Computed values

[binary-encounter-Bethe (BEB) theory on G0W0 levels//ωB97X-D3(BJ)] gaseous SbS, name: antimony monosulfide (remark: not checked against measurements): electron-impact ionisation rate coefficient for Maxwellian electrons at kT = 2 eV = 8.1e-16 m³/s, electron-impact ionisation rate coefficient for Maxwellian electrons at kT = 3 eV = 4.8e-15 m³/s, electron-impact ionisation rate coefficient for Maxwellian electrons at kT = 5 eV = 2.3e-14 m³/s, electron-impact ionisation rate coefficient for Maxwellian electrons at kT = 10 eV = 9.2e-14 m³/s
[binary-encounter-Bethe (BEB) theory on G0W0 levels//ωB97X-D3(BJ)] gaseous SiMe(NMe2)2, name: bis(dimethylamido)(methyl)silicon (remark: not checked against measurements): electron-impact ionisation rate coefficient for Maxwellian electrons at kT = 2 eV = 1.2e-15 m³/s, electron-impact ionisation rate coefficient for Maxwellian electrons at kT = 3 eV = 7.1e-15 m³/s, electron-impact ionisation rate coefficient for Maxwellian electrons at kT = 5 eV = 3.8e-14 m³/s, electron-impact ionisation rate coefficient for Maxwellian electrons at kT = 10 eV = 1.8e-13 m³/s
[binary-encounter-Bethe (BEB) theory on G0W0 levels//ωB97X-D3(BJ)] gaseous SeBr(NH2), name: amidobromoselenium (remark: not checked against measurements): electron-impact ionisation rate coefficient for Maxwellian electrons at kT = 2 eV = 5.4e-16 m³/s, electron-impact ionisation rate coefficient for Maxwellian electrons at kT = 3 eV = 3.8e-15 m³/s, electron-impact ionisation rate coefficient for Maxwellian electrons at kT = 5 eV = 2.1e-14 m³/s, electron-impact ionisation rate coefficient for Maxwellian electrons at kT = 10 eV = 9.6e-14 m³/s
[binary-encounter-Bethe (BEB) theory on G0W0 levels//ωB97X-D3(BJ)] gaseous Nb(NtBu)Br2, name: dibromo(tert-butylimido)niobium (remark: not checked against measurements): electron-impact ionisation rate coefficient for Maxwellian electrons at kT = 2 eV = 8.7e-16 m³/s, electron-impact ionisation rate coefficient for Maxwellian electrons at kT = 3 eV = 6.8e-15 m³/s, electron-impact ionisation rate coefficient for Maxwellian electrons at kT = 5 eV = 4.2e-14 m³/s, electron-impact ionisation rate coefficient for Maxwellian electrons at kT = 10 eV = 2.1e-13 m³/s
[binary-encounter-Bethe (BEB) theory on G0W0 levels//ωB97X-D3(BJ)] gaseous TaCl5(NMe3), name: pentachloro(trimethylamine)tantalum (remark: not checked against measurements): electron-impact ionisation rate coefficient for Maxwellian electrons at kT = 2 eV = 6.3e-16 m³/s, electron-impact ionisation rate coefficient for Maxwellian electrons at kT = 3 eV = 6e-15 m³/s, electron-impact ionisation rate coefficient for Maxwellian electrons at kT = 5 eV = 4.3e-14 m³/s, electron-impact ionisation rate coefficient for Maxwellian electrons at kT = 10 eV = 2.3e-13 m³/s
[binary-encounter-Bethe (BEB) theory on Hartree-Fock orbitals with an ωB97M-V threshold] gaseous CoCp(C4H6), name: (butadiene)(cyclopentadienyl)cobalt (remark: not checked against measurements; its ionization threshold is unsure): electron-impact ionisation rate coefficient for Maxwellian electrons at kT = 2 eV = 1.5e-15 m³/s, electron-impact ionisation rate coefficient for Maxwellian electrons at kT = 3 eV = 8e-15 m³/s, electron-impact ionisation rate coefficient for Maxwellian electrons at kT = 5 eV = 3.9e-14 m³/s, electron-impact ionisation rate coefficient for Maxwellian electrons at kT = 10 eV = 1.7e-13 m³/s
[binary-encounter-Bethe (BEB) theory on G0W0 levels//ωB97X-D3(BJ)] gaseous SnEt3, name: triethyltin (remark: not checked against measurements): electron-impact ionisation rate coefficient for Maxwellian electrons at kT = 2 eV = 1.1e-15 m³/s, electron-impact ionisation rate coefficient for Maxwellian electrons at kT = 3 eV = 6.9e-15 m³/s, electron-impact ionisation rate coefficient for Maxwellian electrons at kT = 5 eV = 3.8e-14 m³/s, electron-impact ionisation rate coefficient for Maxwellian electrons at kT = 10 eV = 1.8e-13 m³/s
[binary-encounter-Bethe (BEB) theory on G0W0 levels//ωB97X-D3(BJ)] gaseous Mo(CO)2(NH3), name: amminedicarbonylmolybdenum (remark: not checked against measurements; a ground state's spin is unsure): electron-impact ionisation rate coefficient for Maxwellian electrons at kT = 2 eV = 2.6e-15 m³/s, electron-impact ionisation rate coefficient for Maxwellian electrons at kT = 3 eV = 1.1e-14 m³/s, electron-impact ionisation rate coefficient for Maxwellian electrons at kT = 5 eV = 4.5e-14 m³/s, electron-impact ionisation rate coefficient for Maxwellian electrons at kT = 10 eV = 1.6e-13 m³/s
[binary-encounter-Bethe (BEB) theory on G0W0 levels//ωB97X-D3(BJ)] gaseous SiF3(iPr-amd), name: (N,N'-diisopropylacetamidinato)trifluorosilane (remark: not checked against measurements): electron-impact ionisation rate coefficient for Maxwellian electrons at kT = 2 eV = 4.2e-16 m³/s, electron-impact ionisation rate coefficient for Maxwellian electrons at kT = 3 eV = 4e-15 m³/s, electron-impact ionisation rate coefficient for Maxwellian electrons at kT = 5 eV = 3e-14 m³/s, electron-impact ionisation rate coefficient for Maxwellian electrons at kT = 10 eV = 1.8e-13 m³/s
[binary-encounter-Bethe (BEB) theory on G0W0 levels//ωB97X-D3(BJ)] gaseous SiH3Br, name: bromosilane (remark: not checked against measurements): electron-impact ionisation rate coefficient for Maxwellian electrons at kT = 2 eV = 2.1e-16 m³/s, electron-impact ionisation rate coefficient for Maxwellian electrons at kT = 3 eV = 1.9e-15 m³/s, electron-impact ionisation rate coefficient for Maxwellian electrons at kT = 5 eV = 1.3e-14 m³/s, electron-impact ionisation rate coefficient for Maxwellian electrons at kT = 10 eV = 6.8e-14 m³/s
[binary-encounter-Bethe (BEB) theory on G0W0 levels//ωB97X-D3(BJ)] gaseous AlBr2, name: aluminium dibromide (remark: not checked against measurements): electron-impact ionisation rate coefficient for Maxwellian electrons at kT = 2 eV = 5e-16 m³/s, electron-impact ionisation rate coefficient for Maxwellian electrons at kT = 3 eV = 3.8e-15 m³/s, electron-impact ionisation rate coefficient for Maxwellian electrons at kT = 5 eV = 2.2e-14 m³/s, electron-impact ionisation rate coefficient for Maxwellian electrons at kT = 10 eV = 1e-13 m³/s
[binary-encounter-Bethe (BEB) theory on G0W0 levels//ωB97X-D3(BJ)] gaseous PH(NH2), name: amidohydridophosphorus (remark: not checked against measurements; a structure keeps a stray imaginary mode): electron-impact ionisation rate coefficient for Maxwellian electrons at kT = 2 eV = 4.9e-16 m³/s, electron-impact ionisation rate coefficient for Maxwellian electrons at kT = 3 eV = 2.8e-15 m³/s, electron-impact ionisation rate coefficient for Maxwellian electrons at kT = 5 eV = 1.4e-14 m³/s, electron-impact ionisation rate coefficient for Maxwellian electrons at kT = 10 eV = 6e-14 m³/s